{"formula": "hexagonal InN", "case": "+1% biaxial strain in the (10-10) plane", "xc": "GGA-PBEsol", "lowest optical phonon at the zone centre (negative if imaginary) [cm⁻¹]": 82.61}
{"formula": "CoGa2", "sg": "#123", "xc": "GGA-PBE", "lowest optical phonon at the zone centre (negative if imaginary) [cm⁻¹]": 108.4}
{"formula": "ScCuS2", "sg": "P3m1", "case": "-1.6% uniaxial strain along [0001]", "xc": "GGA-PBEsol", "lowest optical phonon at the zone centre (negative if imaginary) [cm⁻¹]": 110.2, "mean electronic relative permittivity": 11.02, "long-wavelength refractive index (mean over directions)": 3.320}
{"formula": "Cd6SSe4Te", "sg": "P3m1", "xc": "GGA-PBE", "lowest optical phonon at the zone centre (negative if imaginary) [cm⁻¹]": 19.07}
{"formula": "ordered Cd0.5Zn0.5S", "sg": "#156", "case": "-3.6% uniaxial strain along [0001]", "xc": "GGA-PBEsol", "lowest optical phonon at the zone centre (negative if imaginary) [cm⁻¹]": 49.75, "mean electronic relative permittivity": 6.150}
{"formula": "LuRe6Sn6", "sg": "#191", "xc": "PET-OMAD-S (machine-learned potential)", "lowest optical phonon at the zone centre (negative if imaginary) [cm⁻¹]": -41.23}
{"formula": "NaCl-type CHf", "case": "-1% biaxial strain in the (001) plane", "xc": "PET-OMAD-S (machine-learned potential)", "lowest optical phonon at the zone centre (negative if imaginary) [cm⁻¹]": 388.8}
{"formula": "HfNb3C2N2", "sg": "P-6m2", "xc": "GGA-PBE", "lowest optical phonon at the zone centre (negative if imaginary) [cm⁻¹]": 93.51}